Crystal  Space group  Case  Functional  Remark  Result
Ga<sub>7</sub>PAs<sub>6</sub>  R3m, rhombohedral  on the lattice of Al7PAs6  PBEsol  -  computed smallest direct gap 0.473 eV
C<sub>10</sub>H<sub>9</sub>N<sub>3</sub>  P-1, triclinic  at 1 GPa  HSE06+D3  doubtful  mean electron mass 5.70 electron masses
Ag<sub>2</sub>Ge<sub>4</sub>O<sub>9</sub>  Pca2<sub>1</sub>, orthorhombic  -  vdW-DF-cx  doubtful: it includes the strain energy of another functional's geometry  energy of formation -1.3 eV per atom
HgInAsSe  R3m, rhombohedral  -  r2SCAN+D3(BJ)  doubtful: it includes the strain energy of another functional's geometry  energy of formation -0.3 eV per atom
C<sub>3</sub>H<sub>3</sub>BrN<sub>2</sub>Se<sub>3</sub>  P2<sub>1</sub>/m, monoclinic  -  rVV10  -  volume 17 Å³ per atom
WCu3Ni4  I4/mmm  -  EAM (force field)  without LO-TO splitting  top optical phonon 301 cm⁻¹
CaK2Se2  P-3m1  +1.6% biaxial strain in the (10-10) plane  r2SCAN  -  energy relative to the unstrained cell 1.565 meV/atom; mean in-plane stress, positive in tension 0.530 GPa
Ru<sub>3</sub>Co  Pmm2, orthorhombic  -  PBEsol  -  density of states within about 0.2 eV of the Fermi level 1.023 states/eV per atom; mean Fermi velocity 3.795 10⁵ m/s; spin polarisation near the Fermi level 2.45 %; largest spin moment on one atom 0.376 μB